r²SCAN gives Nb$_{2}$WMo$_{2}$ in Cmcm, No. 63 a bulk modulus of 241 GPa.

r2SCAN+rVV10 predicts that Sc$_{3}$SnO in Cmcm, No. 63 has a bulk modulus of 107 GPa.

r²SCAN predicts that Sc$_{4}$BS$_{3}$ in Cmmm, No. 65 has a bulk modulus of 104 GPa.

r²SCAN predicts that TaRhAl in Pnma, No. 62 has a bulk modulus of 178 GPa.

r²SCAN gives YFe$_{2}$B$_{6}$ in Immm, No. 71 a bulk modulus of 213 GPa.

r2SCAN+U predicts that SrMo(PO$_{4}$)$_{2}$ in C2/m, No. 12 has a bulk modulus of 72 GPa.

r²SCAN gives NaGaCl$_{4}$ in P2$_{1}$2$_{1}$2$_{1}$, No. 19 a bulk modulus of 11 GPa.

r²SCAN gives YPt$_{5}$As in P4/mmm, No. 123 a bulk modulus of 192 GPa.

r²SCAN predicts that gamma-TiCu in P4/nmm has a bulk modulus of 145 GPa.

r2SCAN+rVV10 predicts that imiterite (Ag$_{2}$HgS$_{2}$) in P2$_{1}$/c, No. 14 has a bulk modulus of 66 GPa.

r²SCAN predicts that BiScSe$_{3}$ in P2$_{1}$/m, No. 11 has a bulk modulus of 29 GPa.

r²SCAN predicts that CaAl$_{12}$ in I4/mmm, No. 139 has a bulk modulus of 78 GPa.